| crystal | system | functional | remark | saddle-point energy relative to the isolated reactants [eV] | reaction barrier from the adsorbed state [eV] | shift of the transition-state energy by the inhibitor, inhibited less uninhibited surface, each at its best site [eV] |
|---|---|---|---|---|---|---|
| bare Ru(0001) | reaction HfCl4 → HfCl3* + Cl* at a full inhibitor layer of 1,2-ethanedithiol (bound by ethanedithiol → C2H5S2* + ½ H2; 3.2 per nm²), less one molecule per cell,, 1.57 nm² cell | optB88-vdW//r2SCAN+rVV10 | not checked against measurements; from a constrained structure, not a true saddle | -2.35 | 0.20 | -0.10 |